r2SCAN+rVV10 run on ScThS₃ (scandium thorium sulfide) in Cmcm finished: volume = 21.3 Å³/atom
r2SCAN, for one domain at 0 K run on BiGaO₃ (bismuth gallium oxide) in R3c finished: size of the longitudinal piezoelectric coefficient d along c = 16.6 pC/N
r2SCAN+rVV10 run on ordered LiGa₁.₅Al₀.₅AsTe₂ in P-4m2 finished: density = 4.70 g/cm³, energy above competing phases = 27 meV/atom, cohesive energy = 3.32 eV/atom
r2SCAN run on CsSnON in Pbca finished: formation energy = -0.77 eV/atom
r2SCAN run on BaNbO₂N in Pmc2₁ (remark: without LO-TO splitting) finished: highest zone-center phonon = 938 cm-1
r2SCAN run on Y₂ZrN₃ (yttrium zirconium nitride) in C2/m, (131)-oriented surface finished: work function = 1.68 eV
r2SCAN run on Ge₇Te₈ in P-3m1, (0001)-oriented surface finished: surface energy = 0.03 J/m2
r2SCAN+rVV10 run on TlSbSiO5 in R-3 finished: magnetic moment = 0.00 μB/atom
r2SCAN run on Ti₄GeB₄N in P6₃/mmc, (10-12)-oriented surface finished: work function = 4.01 eV
r2SCAN run on α-ZrSi in Pnma, (211) surface finished: surface energy = 1.81 J/m2
r2SCAN run on CaPt₂Be₂ intermetallic in I4/mmm, (105)-oriented surface finished: surface energy = 1.44 J/m2
r2SCAN run on LaPdAs in P63/mmc, (10-12) surface finished: surface energy = 0.99 J/m2